DFT results

Formula	Space group	Method	Remark	Result
LiWOF4	P4/n	r2SCAN+U	the magnetic order is undecided	maximum atomic magnetic moment μ_max 0.37 Bohr magnetons; magnetisation μ_0M 0.00 T; FM stabilisation energy against the most favourable competing order 0.0 meV per magnetic atom
SrAlSi	P-6m2	r2SCAN	-	bandwidth of hyperbolic dispersion 0.12 eV; chroma 7; lightness index L* 67; a* value -7; CIE 1976 colour parameter b* -3; lowest of the three principal plasma energies 3.23 eV
Sn₄Ga₃Hg₂Cu₃Se₁₆	P-4	r2SCAN	-	incompressibility 35 GPa
CaAlSi4	R-3m	r2SCAN, for the best-conducting or the mean polarisation	-	threshold energy for interband transitions to give ε″ = 1 (most conductive or averaged polarisation) 1.37 eV